DFT results

At the r2SCAN+SOC level, CrGeNi [P-62m, no. 189] shows a magnetocrystalline anisotropy energy per unit volume of 0.12 MJ/m³ and a magnetocrystalline anisotropy (MCA) of 0.031 meV per magnetic atom.
According to r2SCAN+SOC, Ti4CoGa3 [P4/mmm] has a magnetocrystalline anisotropy energy per unit volume of 0.0078 MJ/m³ and a magnetocrystalline anisotropy (MCA) of 0.0058 meV per magnetic atom.